- fluorinated m-HfO$_2$(-111) with 18.3 F/nm², reaction Hf(hfac)2* + 2 F* → Hf vacancy + HfF2(hfac)2(g) at a top Hf atom (originally bonded to 6 F; already out on the surface, 6.3 Å from its lattice site), after surface restructuring, in a cell of 1.31 nm²: r2SCAN+rVV10 (remark: not checked against measurements; crowded by its periodic images; the surface has many rebuilt forms, and lower ones may exist; the surface is metastable, as it has a lower form) E$_{des}$ of the etch product 3.57 eV
- α-AlF$_3$(01-12) at its fivefold-coordinated site, reaction Al(acnac)3* → Al vacancy + Al(acnac)3(g) (acnac = 4-iminopent-2-en-2-olate) at a top Al atom (originally bonded to 5 F), simulation cell with a 1.92 nm² cross-section parallel to the surface: ωB97M-V//r2SCAN+rVV10 (remark: not checked against measurements; a state may be metastable) E$_{des}$ of the etch product 4.57 eV
- BaF$_2$ (111), reaction Ba(Me2amd)2* → Ba vacancy + Ba(Me2amd)2(g) (Me2amd = N,N'-dimethylacetamidinate) at a top Ba atom (originally bonded to 7 F), simulation cell with a 1.48 nm² cross-section parallel to the surface: HSE06-D3(BJ)//r2SCAN+rVV10 (remark: not checked against measurements) E$_{des}$ of the etch product 4.97 eV
- GaF3(01-12) with one added GaF3 unit, reaction Ga(HCOO)2* + F* → GaF(HCOO)2(g) at the added Ga atom (originally bonded to 6 F), 2.01 nm² cell: ωB97M-V//r2SCAN+rVV10 (remark: not checked against measurements; a state may be metastable) E$_{des}$ of the etch product 3.58 eV
- CuCl(110), reaction Cu* + Cl* → Cu vacancy + CuCl(g) at a top Cu atom (originally bonded to 3 Cl), 1.60 nm² cell: rev-vdW-DF2//r2SCAN+rVV10 (remark: not checked against measurements; the whole slab distorted, so it may not be the real surface) E$_{des}$ of the etch product 2.58 eV
- SrF$_2$ (111), reaction Sr(acnac)2* → Sr vacancy + Sr(acnac)2(g) (acnac = 4-iminopent-2-en-2-olate) at a top Sr atom (originally bonded to 7 F), simulation cell with a 1.29 nm² cross-section parallel to the surface: ωB97M-V//r2SCAN+rVV10 (remark: not checked against measurements) E$_{des}$ of the etch product 5.15 eV
- (0001) surface of fluorinated α-Al$_2$O$_3$, 10.2 F atoms/nm², reaction AlCl* + 2 F* → Al vacancy + AlF2Cl(g) at a top Al atom (originally bonded to 3 F and 3 O), after surface restructuring, in a cell of 1.37 nm²: RPBE//r2SCAN+rVV10 (remark: not checked against measurements; the surface has many rebuilt forms, and lower ones may exist) E$_{des}$ of the etch product 2.89 eV
- CoF$_2$ (110), reaction Co(acac)2* → Co vacancy + Co(acac)2(g) at a top Co atom (originally bonded to 5 F), simulation cell with a 1.25 nm² cross-section parallel to the surface: RPBE//r2SCAN+rVV10 (remark: not checked against measurements; another spin state is close in energy; crowded by its periodic images; its electronic state is in doubt) E$_{des}$ of the etch product -1.29 eV
- fluorinated rutile SnO$_2$(110) (9.3 F/nm²), reaction Sn(NH3)* + 4 F* → Sn vacancy + SnF4(NH3)(g) at a top Sn atom (originally bonded to 5 O and 1 F), simulation cell with a 1.29 nm² cross-section parallel to the surface: r2SCAN+rVV10 (remark: not checked against measurements; a state may be metastable; sensitive to the slab's thickness) E$_{des}$ of the etch product 5.64 eV
- LaCl$_3$ (10-10), reaction La(tfac)* + 2 Cl* → La vacancy + LaCl2(tfac)(g) (tfac = trifluoroacetylacetonate) at a top La atom (originally bonded to 8 Cl), simulation cell with a 1.96 nm² cross-section parallel to the surface: r2SCAN+rVV10 (remark: not checked against measurements) E$_{des}$ of the etch product 4.55 eV
- fluorinated Y$_2$O$_3$(111) surface of the bixbyite phase at a F coverage of 3.1 nm⁻², reaction Y(OCH3)2* + F* → Y vacancy + YF(OCH3)2(g) at a top Y atom (originally bonded to 3 O and 3 F), simulation cell with a 1.94 nm² cross-section parallel to the surface: HSE06-D3(BJ)//r2SCAN+rVV10 (remark: not checked against measurements) E$_{des}$ of the etch product 8.68 eV
- CoCl2(10-14) with one added CoCl2 unit, reaction CoI2* → CoI2(g) at the added Co atom (originally bonded to 4 Cl), 1.49 nm² cell: RPBE//r2SCAN+rVV10 (remark: not checked against measurements; its electronic state is in doubt) E$_{des}$ of the etch product 0.31 eV
- MgCl$_2$ (10-14), reaction Mg(CH3COO)* + Cl* → Mg vacancy + MgCl(CH3COO)(g) at a top Mg atom (originally bonded to 5 Cl), simulation cell with a 1.56 nm² cross-section parallel to the surface: HSE06-D3(BJ)//r2SCAN+rVV10 (remark: not checked against measurements) E$_{des}$ of the etch product 3.41 eV
- InF$_3$ (01-12), reaction In(CF3COO)3* → In vacancy + In(CF3COO)3(g) at a top In atom (originally bonded to 6 F), simulation cell with a 1.17 nm² cross-section parallel to the surface: HSE06-D3(BJ)//r2SCAN+rVV10 (remark: not checked against measurements; a state may be metastable) E$_{des}$ of the etch product 3.66 eV
- amorphous ZrF4, reaction Zr(NMe2)* + 3 F* → Zr vacancy + ZrF3(NMe2)(g) at a top Zr atom (originally bonded to 6 F), 1.39 nm² cell: ωB97M-V//r2SCAN+rVV10 (remark: not checked against measurements; one site of one small amorphous model) E$_{des}$ of the etch product 3.37 eV
- ScF3(100) at its fivefold site, reaction Sc(CF3COO)2* + F* → Sc vacancy + ScF(CF3COO)2(g) at a top Sc atom (originally bonded to 5 F), 1.62 nm² cell: ωB97M-V//r2SCAN+rVV10 (remark: not checked against measurements; a state may be metastable; includes a rearrangement of the surface; the vacancy's form may be peculiar to r2SCAN+rVV10) E$_{des}$ of the etch product 6.02 eV
- fluorinated In$_2$O$_3$(111) surface of the bixbyite phase at a F coverage of 3.4 nm⁻², reaction In(CH3COO)2* + F* → In vacancy + InF(CH3COO)2(g) at a top In atom (originally bonded to 3 O and 3 F), simulation cell with a 1.78 nm² cross-section parallel to the surface: rev-vdW-DF2//r2SCAN+rVV10 (remark: not checked against measurements; a state may be metastable) E$_{des}$ of the etch product 4.57 eV
- SnF4(001), reaction Sn(en)* + 4 F* → Sn vacancy + SnF4(en)(g) (en = ethylenediamine) at a top Sn atom (originally bonded to 6 F), 1.65 nm² cell: rev-vdW-DF2//r2SCAN+rVV10 (remark: not checked against measurements) E$_{des}$ of the etch product 3.83 eV
- Ni(111) with an adatom, reaction Ni(HCOO)* → Ni(HCOO)(g) at the added Ni atom (originally bonded to 3 Ni), 1.30 nm² cell: RPBE//r2SCAN+rVV10 (remark: not checked against measurements) E$_{des}$ of the etch product 2.53 eV
- YF$_3$ (010), reaction YI2* + F* → Y vacancy + YFI2(g) at a top Y atom (originally bonded to 8 F), simulation cell with a 1.66 nm² cross-section parallel to the surface: rev-vdW-DF2//r2SCAN+rVV10 (remark: not checked against measurements) E$_{des}$ of the etch product 5.37 eV
- NiF$_2$ (110), reaction NiBr2* → Ni vacancy + NiBr2(g) at a top Ni atom (originally bonded to 5 F), simulation cell with a 1.20 nm² cross-section parallel to the surface: ωB97M-V//r2SCAN+rVV10 (remark: not checked against measurements) E$_{des}$ of the etch product 4.72 eV
- HfF$_4$ (-111), reaction HfH* + 3 F* → Hf vacancy + HfHF3(g) at a top Hf atom (originally bonded to 6 F), simulation cell with a 1.78 nm² cross-section parallel to the surface: rev-vdW-DF2//r2SCAN+rVV10 (remark: not checked against measurements) E$_{des}$ of the etch product 2.49 eV
- δ-ZnCl$_2$(100) surface, reaction Zn(PEt3)2* + 2 Cl* → Zn vacancy + ZnCl2(PEt3)2(g) at a top Zn atom (originally bonded to 4 Cl), simulation cell with a 1.82 nm² cross-section parallel to the surface: RPBE//r2SCAN+rVV10 (remark: not checked against measurements) E$_{des}$ of the etch product -0.56 eV
- MnCl$_2$ (10-14), reaction MnH* + Cl* → Mn vacancy + MnHCl(g) at a top Mn atom (originally bonded to 5 Cl), simulation cell with a 1.58 nm² cross-section parallel to the surface: RPBE//r2SCAN+rVV10 (remark: not checked against measurements) E$_{des}$ of the etch product 1.17 eV